DFT-PBEsol gives a Si-for-Al substitution (Si_Al) (site 3 of 3) in rhombohedral Al7Te10 (R32, rhombohedral) (sublattice concentration 1/14) (remark: doubtful: the moment doesn't fit the electron count, so bands are partly filled on this k-mesh) a total magnetization of the cell of 0.750 μ_B and a largest local spin magnetic moment μ_spin of 0.109 μ_B.
DFT-PBEsol predicts that a neutral Te antisite on the Ga site (Te_Ga) (site 2 of 3) in a sheet of gallium(II) telluride (GaTe) (36-atom simulation cell) has a total magnetization of the cell of 1 μ_B and a largest local spin magnetic moment μ_spin of 0.161 μ_B.
revPBE predicts that a Cd-for-Li substitution (Cd_Li) in rhombohedral LiF2H (R-3m, rhombohedral) (sublattice concentration 1/16) has a total magnetization of the cell of 1 μ_B and a largest local spin magnetic moment μ_spin of 0.280 μ_B.
DFT-PBE predicts that Sn substituting for Sb in CaMn2Sb2 (P-3m1) (1 in 12) (remark: doubtful) has a total magnetization of the cell of 0.109 μ_B and a largest local spin magnetic moment μ_spin of 3.833 μ_B.
mBJ gives a neutral Li interstitial in NaLiNb2O6 (R3) (40-atom cell) (remark: doubtful) a total magnetization of the cell of 0.333 μ_B and a largest local spin magnetic moment μ_spin of 0.069 μ_B.
DFT-PBEsol gives a C-for-N substitution (C_N) (site 4 of 4) in monoclinic ordered In0.25Ga0.75N (Pc, monoclinic) (12.5% C doping) (remark: doubtful) a total magnetization of the cell of 0.436 μ_B and a largest local spin magnetic moment μ_spin of 0.124 μ_B.
DFT-PBEsol gives a neutral vacant Ba site (Va_Ba) in cubic barium fluoride (24-atom simulation cell) (remark: doubtful) a total magnetization of the cell of 2 μ_B.
DFT-r2SCAN predicts that a F-for-O substitution (F_O) (3-fold site) in γ-HMnO2 (P2_1/c, monoclinic) (sublattice concentration 1/16) (remark: doubtful) has a total magnetization of the cell of 0.085 μ_B and a largest local spin magnetic moment μ_spin of 3.654 μ_B.
DFT-PBEsol predicts that neutral interstitial N (N_i) in beta-silicon nitride (28-atom simulation cell) has a total magnetization of the cell of 1 μ_B and a largest local spin magnetic moment μ_spin of 0.198 μ_B.
DFT-PBE gives a Si-for-As substitution (Si_As) (site 1 of 2) in rhombohedral Cu6As2P3Br3 (R3, rhombohedral) (sublattice concentration 1/4) (remark: doubtful: the moment doesn't fit the electron count, so bands are partly filled on this k-mesh) a total magnetization of the cell of 0.899 μ_B and a largest local spin magnetic moment μ_spin of 0.069 μ_B.
DFT-PBEsol gives a neutral In vacancy (site 2 of 3) in InGaN2 (P3m1) (36-atom cell) a total magnetization of the cell of 3 μ_B and a largest local spin magnetic moment μ_spin of 0.269 μ_B.
DFT-PBEsol gives a Ti-for-In substitution (Ti_In) in rhombohedral InGaAl2O6 (R3, rhombohedral) (sublattice concentration 1/4) a total magnetization of the cell of 0.926 μ_B and a largest local spin magnetic moment μ_spin of 0.727 μ_B.
rev-vdW-DF2 predicts that a neutral vacant Ga site (Va_Ga) (site 1 of 3) in rhombohedral InGa3AlP5 (R3m, rhombohedral) (40-atom simulation cell) (remark: doubtful: the moment doesn't fit the electron count, so bands are partly filled on this k-mesh) has a total magnetization of the cell of 1.124 μ_B and a largest local spin magnetic moment μ_spin of 0.250 μ_B.
DFT-PBEsol predicts that a Si-for-Sb substitution (Si_Sb) in filled skutterudite LaFe4Sb12 (8.33% Si doping) has a total magnetization of the cell of 1.918 μ_B and a largest local spin magnetic moment μ_spin of 0.673 μ_B.
DFT (LDA) predicts that a neutral Ga antisite on the S site (Ga_S) in trigonal In3GaSe3S (P3m1, trigonal) (32-atom simulation cell) (remark: doubtful) has a total magnetization of the cell of 0.000 μ_B and a largest local spin magnetic moment μ_spin of 0.000 μ_B.
DFT-PBE predicts that a Bi-for-Mo substitution (Bi_Mo) (site 1 of 4) in monoclinic Mo4SSeTe6 (Pm, monoclinic) (sublattice concentration 1/8) (remark: doubtful) has a total magnetization of the cell of 0.001 μ_B and a largest local spin magnetic moment μ_spin of 0.001 μ_B.
LAK predicts that neutral interstitial I (I_i) in monoclinic LiPbOI (C2/m, monoclinic) (24-atom simulation cell) has a total magnetization of the cell of 1 μ_B and a largest local spin magnetic moment μ_spin of 0.300 μ_B.
DFT-r2SCAN gives a neutral vacant Mg site (Va_Mg) (site 3 of 4) in orthorhombic Mg4GeSiO8 (Ima2, orthorhombic) (28-atom simulation cell) a total magnetization of the cell of 2 μ_B and a largest local spin magnetic moment μ_spin of 0.490 μ_B.
DFT-PBEsol gives a Ti-for-Sn substitution (Ti_Sn) in trigonal HfSnPtSe6 (P3m1, trigonal) (sublattice concentration 1/4) a total magnetization of the cell of 0.001 μ_B and a largest local spin magnetic moment μ_spin of 0.000 μ_B.
DFT-r2SCAN predicts that an Y-for-Zr substitution (Y_Zr) (4-fold site) in tetragonal ordered Hf0.25Zr0.75O2 (P-42m, tetragonal) (16.7% Y doping) has a total magnetization of the cell of 1 μ_B and a largest local spin magnetic moment μ_spin of 0.069 μ_B.
AM05 predicts that a Ga-for-Si substitution (Ga_Si) (site 2 of 2) in monoclinic GeSi2N4 (P2_1/m, monoclinic) (sublattice concentration 1/8) (remark: doubtful: the moment doesn't fit the electron count, so bands are partly filled on this k-mesh) has a total magnetization of the cell of 0.666 μ_B and a largest local spin magnetic moment μ_spin of 0.229 μ_B.
DFT-HSE06 gives O substituting for N (site 2 of 4) in Ge3N4 (P31c) (1 in 16) (remark: doubtful) a total magnetization of the cell of 0.000 μ_B and a largest local spin magnetic moment μ_spin of 0.000 μ_B.
DFT-PBEsol predicts that an Ag-for-Si substitution (Ag_Si) (site 1 of 2) in orthorhombic ordered Ge0.25Si0.75O2 (Immm, orthorhombic) (sublattice concentration 1/9) (remark: doubtful) has a total magnetization of the cell of 0.499 μ_B and a largest local spin magnetic moment μ_spin of 0.193 μ_B.
DFT-r2SCAN gives a neutral vacant Si site (Va_Si) (site 2 of 3) in monoclinic ordered Ge1.5Si1.5N4 (Pm, monoclinic) (42-atom simulation cell) a total magnetization of the cell of 4 μ_B and a largest local spin magnetic moment μ_spin of 0.658 μ_B.